First-principles data

According to mBJ, CdMg3O4 (space group Pmm2) has an average electron effective mass of 0.45 m₀.
At the HSE06 level, SrSn2NiF8 (space group P2/m, No. 10) shows an average electron effective mass of 0.68 m₀.
According to HSE06, B3P2As (space group P3m1, No. 156) has an average electron effective mass of 0.30 m₀.
According to AM05, BaBiSe2F (space group P4/nmm, No. 129) (+1.5% [110] uniaxial strain, lateral dimensions fixed) has an average electron effective mass of 0.15 m₀.
At the r2SCAN level, Zn6Hg2S6TeSe (space group Imm2, No. 44) ((001)-plane biaxial strain: +1.6%) shows an average electron effective mass of 0.13 m₀.
According to LDA, Ba2LaSbO6 (space group R-3) (-1.5% biaxial strain in the (0001) plane) has an average electron effective mass of 0.62 m₀.
According to HSE06, K2CaPbI6 (space group Fm-3m, No. 225) has an average electron effective mass of 0.33 m₀.
Experimentally, GaSe (phase not stated) has an electron mass of 0.5 m_e (in the basal plane). According to GLLB-SC, 4H-GaSe has an average electron effective mass of 0.14 m₀.
At the HLE17 level, NaSc2SbO6 (space group R3, No. 146) shows an average electron effective mass of 1.09 m₀.
At the r²SCAN+D3(BJ) level, RuBi4Br2 (space group I4/m) (+3% biaxial strain in the (110) plane) (remark: doubtful: the cells may differ in a second way, such as a distortion that only some of them made, so their differences needn't come from the stated change) shows an average electron effective mass of 0.64 m₀.
According to rev-vdW-DF2, As2S3 (space group Pnma) has an average electron effective mass of 0.35 m₀.
According to LAK, La2GeBr2 (space group P-3m1, No. 164) (+1.12% [1-100]/[11-20] shear strain) (remark: doubtful) has an average electron effective mass of 0.38 m₀.